First-principles data

Q: What does scalar-relativistic PBE0 give for an isolated pair of neutral Se and Cd atoms (lowest electronic state found, relative to the separate atoms) (remark: not checked against measurements)?
A: The interaction energy (0.3 Å apart) is 9886.8 eV, the interaction energy (0.35 Å apart) is 6661.5 eV, the interaction energy (0.4 Å apart) is 4714.7 eV, the interaction energy (0.45 Å apart) is 3338.1 eV, the interaction energy (0.5 Å apart) is 2383.5 eV and the interaction energy (0.6 Å apart) is 1319.1 eV.

Q: What does scalar-relativistic r2SCAN give for the fluorine–manganese neutral-atom pair in isolation (lowest electronic state found, relative to the separate atoms) (remark: not checked against measurements)?
A: The interaction energy (0.9 Å apart) is 48.42 eV, the interaction energy (1 Å apart) is 29.29 eV, the interaction energy (1.1 Å apart) is 16.08 eV, the interaction energy (1.2 Å apart) is 7.355 eV, the interaction energy (1.3 Å apart) is 1.899 eV and the interaction energy (1.4 Å apart) is -1.289 eV.

Task: estimate the scalar-relativistic r2SCAN result for the chlorine–gallium neutral-atom pair in isolation (lowest electronic state found, relative to the separate atoms) (remark: not checked against measurements).
Answer: interaction energy (1.8 Å apart) -3.140 eV and interaction energy (2 Å apart) -4.577 eV

Q: What does scalar-relativistic ωB97M-V give for the strontium–yttrium neutral-atom pair in isolation (lowest electronic state found, relative to the separate atoms) (remark: not checked against measurements)?
A: The interaction energy (2.2 Å apart) is 3.484 eV, the interaction energy (2.4 Å apart) is 2.138 eV, the interaction energy (2.6 Å apart) is 1.281 eV, the interaction energy (2.8 Å apart) is 0.769 eV and the interaction energy (3 Å apart) is 0.490 eV.

Task: estimate the scalar-relativistic MP2 result for the niobium–tungsten neutral-atom pair in isolation (lowest electronic state found, relative to the separate atoms) (remark: not checked against measurements).
Answer: interaction energy (0.4 Å apart) 6983.6 eV, interaction energy (0.45 Å apart) 4893.6 eV, interaction energy (0.5 Å apart) 3443.3 eV, interaction energy (0.6 Å apart) 1810.5 eV, interaction energy (0.7 Å apart) 1028.8 eV and interaction energy (0.8 Å apart) 604.2 eV

Task: estimate the scalar-relativistic LDA result for the lithium–lead neutral-atom pair in isolation (lowest electronic state found, relative to the separate atoms) (remark: not checked against measurements; lacks spin-orbit coupling, which matters here).
Answer: interaction energy (1.3 Å apart) 12.00 eV, interaction energy (1.4 Å apart) 8.091 eV, interaction energy (1.5 Å apart) 5.424 eV, interaction energy (1.6 Å apart) 3.445 eV, interaction energy (1.8 Å apart) 0.768 eV and interaction energy (2 Å apart) -0.627 eV

Task: estimate the scalar-relativistic Hartree-Fock result for the potassium–selenium neutral-atom pair in isolation (lowest electronic state found, relative to the separate atoms) (remark: not checked against measurements).
Answer: interaction energy (0.2 Å apart) 11818.1 eV, interaction energy (0.25 Å apart) 7216.1 eV, interaction energy (0.3 Å apart) 4689.1 eV, interaction energy (0.35 Å apart) 3225.9 eV, interaction energy (0.4 Å apart) 2326.0 eV and interaction energy (0.45 Å apart) 1696.2 eV

Q: What does scalar-relativistic PBE0 give for the silver–bismuth neutral-atom pair in isolation (lowest electronic state found, relative to the separate atoms) (remark: not checked against measurements; lacks spin-orbit coupling, which matters here)?
A: The interaction energy (2 Å apart) is 2.770 eV, the interaction energy (2.2 Å apart) is -0.013 eV and the interaction energy (2.4 Å apart) is -1.125 eV.

Task: estimate the scalar-relativistic Hartree-Fock result for an isolated pair of neutral N and Fe atoms (lowest electronic state found, relative to the separate atoms) (remark: not checked against measurements).
Answer: interaction energy (0.9 Å apart) 35.11 eV, interaction energy (1 Å apart) 21.85 eV, interaction energy (1.1 Å apart) 14.34 eV, interaction energy (1.2 Å apart) 9.317 eV, interaction energy (1.3 Å apart) 6.119 eV and interaction energy (1.4 Å apart) 4.113 eV

Task: estimate the scalar-relativistic LDA result for the indium–bismuth neutral-atom pair in isolation (lowest electronic state found, relative to the separate atoms) (remark: not checked against measurements; lacks spin-orbit coupling, which matters here).
Answer: interaction energy (1.2 Å apart) 142.5 eV, interaction energy (1.3 Å apart) 91.35 eV, interaction energy (1.4 Å apart) 58.72 eV, interaction energy (1.5 Å apart) 37.69 eV, interaction energy (1.6 Å apart) 23.97 eV and interaction energy (1.8 Å apart) 8.957 eV

Task: estimate the scalar-relativistic LDA result for an isolated pair of neutral Ni and Zr atoms (lowest electronic state found, relative to the separate atoms) (remark: not checked against measurements).
Answer: interaction energy (0.6 Å apart) 988.0 eV, interaction energy (0.7 Å apart) 533.0 eV, interaction energy (0.8 Å apart) 295.2 eV, interaction energy (0.9 Å apart) 169.8 eV, interaction energy (1 Å apart) 99.98 eV and interaction energy (1.1 Å apart) 58.79 eV

Task: estimate the scalar-relativistic ωB97M-V result for the yttrium–tungsten neutral-atom pair in isolation (lowest electronic state found, relative to the separate atoms) (remark: not checked against measurements).
Answer: interaction energy (0.8 Å apart) 594.5 eV, interaction energy (0.9 Å apart) 362.4 eV and interaction energy (1 Å apart) 223.4 eV

Q: What does scalar-relativistic CCSD(T) give for the antimony–gold neutral-atom pair in isolation (lowest electronic state found, relative to the separate atoms) (remark: not checked against measurements)?
A: The interaction energy (0.9 Å apart) is 525.3 eV, the interaction energy (1 Å apart) is 334.3 eV, the interaction energy (1.1 Å apart) is 216.2 eV, the interaction energy (1.2 Å apart) is 140.4 eV, the interaction energy (1.3 Å apart) is 90.12 eV and the interaction energy (1.4 Å apart) is 57.13 eV.

Task: estimate the scalar-relativistic ωB97M-V result for a neutral P atom interacting with a second neutral P atom in vacuum (lowest electronic state found, relative to the separate atoms) (remark: not checked against measurements).
Answer: interaction energy (0.125 Å apart) 11337.6 eV, interaction energy (0.15 Å apart) 8303.5 eV, interaction energy (0.2 Å apart) 4821.0 eV, interaction energy (0.25 Å apart) 3030.5 eV, interaction energy (0.3 Å apart) 2042.5 eV and interaction energy (0.35 Å apart) 1465.7 eV

Task: estimate the scalar-relativistic LDA result for the neon–osmium neutral-atom pair in isolation (lowest electronic state found, relative to the separate atoms) (remark: not checked against measurements; lacks spin-orbit coupling, which matters here).
Answer: interaction energy (0.9 Å apart) 125.2 eV, interaction energy (1 Å apart) 78.49 eV, interaction energy (1.1 Å apart) 49.05 eV, interaction energy (1.2 Å apart) 30.52 eV, interaction energy (1.3 Å apart) 19.03 eV and interaction energy (1.4 Å apart) 12.06 eV

Task: estimate the scalar-relativistic LDA result for an isolated pair of neutral Na and Ta atoms (lowest electronic state found, relative to the separate atoms) (remark: not checked against measurements).
Answer: interaction energy (0.25 Å apart) 7650.8 eV, interaction energy (0.3 Å apart) 4887.5 eV, interaction energy (0.35 Å apart) 3239.2 eV, interaction energy (0.4 Å apart) 2237.3 eV, interaction energy (0.45 Å apart) 1595.0 eV and interaction energy (0.5 Å apart) 1158.7 eV

Task: estimate the scalar-relativistic r2SCAN result for an isolated pair of neutral K and Pt atoms (lowest electronic state found, relative to the separate atoms) (remark: not checked against measurements; lacks spin-orbit coupling, which matters here).
Answer: interaction energy (1 Å apart) 144.5 eV, interaction energy (1.1 Å apart) 90.77 eV, interaction energy (1.2 Å apart) 57.22 eV, interaction energy (1.3 Å apart) 35.70 eV, interaction energy (1.4 Å apart) 21.77 eV and interaction energy (1.5 Å apart) 12.79 eV

Task: estimate the scalar-relativistic Hartree-Fock result for the nitrogen–sodium neutral-atom pair in isolation (lowest electronic state found, relative to the separate atoms) (remark: not checked against measurements).
Answer: interaction energy (0.3 Å apart) 848.5 eV, interaction energy (0.35 Å apart) 594.8 eV, interaction energy (0.4 Å apart) 423.3 eV, interaction energy (0.45 Å apart) 305.8 eV, interaction energy (0.5 Å apart) 224.3 eV and interaction energy (0.6 Å apart) 125.7 eV

Q: What does scalar-relativistic CCSD(T) give for a neutral Na atom interacting with a second neutral Na atom in vacuum (lowest electronic state found, relative to the separate atoms) (remark: not checked against measurements)?
A: The interaction energy (2.4 Å apart) is -0.365 eV and the interaction energy (2.6 Å apart) is -0.572 eV.

Q: What does scalar-relativistic r2SCAN give for the scandium–silver neutral-atom pair in isolation (lowest electronic state found, relative to the separate atoms) (remark: not checked against measurements)?
A: The interaction energy (1.2 Å apart) is 51.83 eV, the interaction energy (1.3 Å apart) is 33.60 eV, the interaction energy (1.4 Å apart) is 21.66 eV, the interaction energy (1.5 Å apart) is 13.79 eV, the interaction energy (1.6 Å apart) is 8.614 eV and the interaction energy (1.8 Å apart) is 2.929 eV.

Q: What does scalar-relativistic PBE0 give for the chlorine–cesium neutral-atom pair in isolation (lowest electronic state found, relative to the separate atoms) (remark: not checked against measurements)?
A: The interaction energy (1.2 Å apart) is 85.26 eV, the interaction energy (1.3 Å apart) is 58.31 eV, the interaction energy (1.4 Å apart) is 39.58 eV, the interaction energy (1.5 Å apart) is 27.02 eV, the interaction energy (1.6 Å apart) is 18.35 eV and the interaction energy (1.8 Å apart) is 7.478 eV.

Task: estimate the scalar-relativistic Hartree-Fock result for the tantalum–iridium neutral-atom pair in isolation (lowest electronic state found, relative to the separate atoms) (remark: not checked against measurements).
Answer: interaction energy (1 Å apart) 280.2 eV

Task: estimate the scalar-relativistic Hartree-Fock result for the rhodium–silver neutral-atom pair in isolation (lowest electronic state found, relative to the separate atoms) (remark: not checked against measurements).
Answer: interaction energy (0.35 Å apart) 8380.2 eV, interaction energy (0.4 Å apart) 5742.5 eV, interaction energy (0.45 Å apart) 4105.6 eV, interaction energy (0.5 Å apart) 3037.2 eV, interaction energy (0.6 Å apart) 1736.8 eV and interaction energy (0.7 Å apart) 999.0 eV

Task: estimate the scalar-relativistic CCSD(T) result for the aluminum–cobalt neutral-atom pair in isolation (lowest electronic state found, relative to the separate atoms) (remark: not checked against measurements).
Answer: interaction energy (2 Å apart) -0.837 eV

Q: What does scalar-relativistic Hartree-Fock give for the cobalt–lanthanum neutral-atom pair in isolation (lowest electronic state found, relative to the separate atoms) (remark: not checked against measurements)?
A: The interaction energy (0.3 Å apart) is 9222.0 eV, the interaction energy (0.35 Å apart) is 6186.5 eV, the interaction energy (0.4 Å apart) is 4335.3 eV, the interaction energy (0.45 Å apart) is 3051.8 eV, the interaction energy (0.5 Å apart) is 2173.2 eV and the interaction energy (0.6 Å apart) is 1184.7 eV.

Q: What does scalar-relativistic r2SCAN give for the ruthenium–gold neutral-atom pair in isolation (lowest electronic state found, relative to the separate atoms) (remark: not checked against measurements)?
A: The interaction energy (0.9 Å apart) is 428.5 eV, the interaction energy (1 Å apart) is 261.2 eV, the interaction energy (1.1 Å apart) is 162.5 eV, the interaction energy (1.2 Å apart) is 102.8 eV, the interaction energy (1.3 Å apart) is 65.62 eV and the interaction energy (1.4 Å apart) is 41.55 eV.

Q: What does scalar-relativistic MP2 give for the vanadium–chromium neutral-atom pair in isolation (lowest electronic state found, relative to the separate atoms) (remark: not checked against measurements)?
A: The interaction energy (0.25 Å apart) is 6380.2 eV, the interaction energy (0.3 Å apart) is 4087.0 eV, the interaction energy (0.35 Å apart) is 2733.5 eV, the interaction energy (0.4 Å apart) is 1910.4 eV, the interaction energy (0.45 Å apart) is 1389.3 eV and the interaction energy (0.5 Å apart) is 1028.9 eV.

Task: estimate the scalar-relativistic ωB97M-V result for the lithium–yttrium neutral-atom pair in isolation (lowest electronic state found, relative to the separate atoms) (remark: not checked against measurements).
Answer: interaction energy (1.4 Å apart) 6.916 eV, interaction energy (1.5 Å apart) 4.848 eV, interaction energy (1.6 Å apart) 3.470 eV, interaction energy (1.8 Å apart) 1.850 eV, interaction energy (2 Å apart) 0.948 eV and interaction energy (2.2 Å apart) 0.397 eV

Q: What does scalar-relativistic PBE0 give for the helium–nitrogen neutral-atom pair in isolation (lowest electronic state found, relative to the separate atoms) (remark: not checked against measurements)?
A: The interaction energy (0.6 Å apart) is 21.46 eV, the interaction energy (0.7 Å apart) is 12.03 eV, the interaction energy (0.8 Å apart) is 7.505 eV, the interaction energy (0.9 Å apart) is 5.328 eV, the interaction energy (1 Å apart) is 4.254 eV and the interaction energy (1.1 Å apart) is 3.695 eV.

Q: What does scalar-relativistic PBE0 give for an isolated pair of neutral Tc and Ru atoms (lowest electronic state found, relative to the separate atoms) (remark: not checked against measurements)?
A: The interaction energy (0.7 Å apart) is 912.1 eV, the interaction energy (0.8 Å apart) is 530.2 eV, the interaction energy (0.9 Å apart) is 307.4 eV, the interaction energy (1 Å apart) is 180.7 eV, the interaction energy (1.1 Å apart) is 106.4 eV and the interaction energy (1.2 Å apart) is 61.94 eV.

Task: estimate the scalar-relativistic CCSD(T) result for the silicon–iridium neutral-atom pair in isolation (lowest electronic state found, relative to the separate atoms) (remark: not checked against measurements; lacks spin-orbit coupling, which matters here).
Answer: interaction energy (0.9 Å apart) 190.8 eV, interaction energy (1 Å apart) 118.4 eV, interaction energy (1.1 Å apart) 72.24 eV, interaction energy (1.2 Å apart) 43.65 eV, interaction energy (1.3 Å apart) 25.65 eV and interaction energy (1.4 Å apart) 14.08 eV

Q: What does scalar-relativistic Hartree-Fock give for the carbon–chlorine neutral-atom pair in isolation (lowest electronic state found, relative to the separate atoms) (remark: not checked against measurements)?
A: The interaction energy (0.8 Å apart) is 70.55 eV, the interaction energy (0.9 Å apart) is 40.23 eV, the interaction energy (1 Å apart) is 21.80 eV, the interaction energy (1.1 Å apart) is 10.90 eV, the interaction energy (1.2 Å apart) is 4.577 eV and the interaction energy (1.3 Å apart) is 1.008 eV.